DFT results

Compound, Space group, System, Functional, Remark, Result
neodymium iridium silicide (NdIrSi3), I4mm, -, DFT-PBEsol, -, lattice constant a 4.184 Å; lattice constant c 9.805 Å; density 8.141 g/cm³; mean distance to the nearest neighbour 2.494 Å; shortest distance between two atoms 2.340 Å
Rb5H3Cl2, C2/m, "(010) surface, 4.3 Å film", r2SCAN+D4, "doubtful: the cells may differ in a second way, such as a distortion that only some of them made, so their differences needn't come from the stated change", surface energy 0.21 J/m2
Ga3InN2As2, Pm, "neutral point defect V_As (next to 4 Ga), 32-atom supercell", DFT-r2SCAN, -, density of states within about 0.4 eV of the Fermi level 0.088 states/eV per atom
RuIn3, -, "(100) film, about 7 Å thick", DFT-PBEsol, -, density of states within about 0.2 eV of the Fermi level 0.536 states/eV per atom
MgPt2Al intermetallic, P4/mmm, "(110) slab, slab thickness = 10.2 Å", r2SCAN+SOC, -, work function 4.53 eV
calcium copper nickel arsenide (Ca2Cu3NiAs4), P-4m2, "neutral point defect V_Cu (5-fold site), 30-atom supercell", DFT-r2SCAN, -, mean outward shift of the defect site's first shell of neighbours -0.093 Å; largest shift of a host atom 0.139 Å
Ag3Cu2Al5 intermetallic, Cm, -, DFT-HSE06, -, density of states within about 0.4 eV of the Fermi level 0.212 states/eV per atom
Cu12Al3Sn intermetallic, P-6m2, -, MGGAC, -, density of states within about 0.4 eV of the Fermi level 0.275 states/eV per atom
CaSr3Ge2S8, C2, -, DFT (LDA), doubtful: it includes the strain energy of another functional's geometry, energy of mixing from Ca2GeS4 and Sr2GeS4 in the Fddd structure 1.711 meV/atom
Mg3Cd3STe5, P3m1, "neutral Cd vacancy (next to 4 Te), 48-atom cell", DFT-r2SCAN, -, mean outward shift of the defect site's first shell of neighbours -0.240 Å; largest shift of a host atom 0.327 Å
Sn4GeTe5, C2/m, "neutral point defect Li_i, 30-atom supercell, referenced to the pure elements", rSCAN, doubtful: it includes the strain energy of another functional's geometry, formation energy -0.30 eV
IrAsTe, P2_13, "(001) slab, slab thickness = 12.3 Å", BLYP, doubtful: it includes the strain energy of another functional's geometry, surface energy 0.81 J/m2
Sc2Ir3Ga intermetallic, P-3m1, "point defect Zn_Ga, site fraction 1/6", DFT-PBEsol, -, substitution energy 0.61 eV
titanium tin oxide (Ti5Sn3O), P6_3/mcm, "neutral point defect Sn_Ti (8-fold site), 36-atom supercell, referenced to the pure elements", r2SCAN+D3(BJ)-ATM, doubtful: it includes the strain energy of another functional's geometry, formation energy 2.69 eV
Pt3Se4Te2, R3, "point defect As_Te (site 2 of 2), site fraction 1/8", r2SCAN+D3(BJ), -, density of states within about 0.4 eV of the Fermi level 0.250 states/eV per atom
TiPtSi, Pnma, "neutral Li interstitial, 24-atom cell", DFT-PBEsol, doubtful, net spin moment of the cell 0.262 μB; largest spin moment on one atom 0.051 μB
scandium nickel phosphide (Sc3Ni4P4), C2/m, -, mBEEF, -, density of states within about 0.4 eV of the Fermi level 0.344 states/eV per atom
lanthanum rhodium nickel arsenide (La2Rh4NiAs3), C222, "point defect Ge_As (4-fold site), site fraction 1/9", DFT-r2SCAN, doubtful: two programs disagree under PBEsol, net spin moment of the cell 2.64 μB
cesium mercury aluminum fluoride (CsHgAlF6), P312, "neutral point defect V_F, 27-atom supercell", r2SCAN+D3(BJ)-ATM, -, net spin moment of the cell 1 μB; largest spin moment on one atom 0.291 μB
RbKBi2O4, C2, "(100) surface, 6.5 Å film", HISS+SOC, -, ionization energy 5.68 eV
IrAg2CuAl4 intermetallic, P3m1, "point defect Au_Ir, site fraction 1/4", vdW-DF, doubtful: it includes the strain energy of another functional's geometry, substitution energy 1.11 eV
barium manganese arsenide (BaMn3As3), P6_3/m, "(0001) slab, slab thickness = 8.2 Å", DFT-PBEsol, -, surface energy 1.09 J/m2
zirconium titanium nitride (Zr2TiN), P6_3/mmc, "(10-10) slab, slab thickness = 11.0 Å", PET-OMat-S (machine-learned potential), -, surface energy 1.72 J/m2
TcRb2Br2I4, C2/m, -, DFT-r2SCAN, -, volume 37.3 Å³/atom